{"compound": "BaSn₅S₆", "space_group": "Pmn2₁", "system": "temperature: 600, bands: hse06, carriers: holes, doping: 19", "method": "strained cells' stresses (r2SCAN+rVV10)", "longitudinal elastic constant supplied to AMSET [GPa]": 59}
{"compound": "Mg4HgCd2ZnSb16", "space_group": "P1", "method": "strained cells' stresses (r2SCAN+rVV10)", "longitudinal elastic constant supplied to AMSET [GPa]": 56}
{"compound": "LaCo₄Sn₃Sb₉", "space_group": "R3", "system": "temperature: 600, bands: hse06, carriers: electrons, doping: 19", "method": "strained cells' stresses (r2SCAN+rVV10)", "longitudinal elastic constant supplied to AMSET [GPa]": 186}
{"compound": "SnWMo₂O₈", "space_group": "Cm", "system": "temperature: 300, carriers: electrons, doping: 19", "method": "r²SCAN", "longitudinal elastic constant supplied to AMSET [GPa]": 360}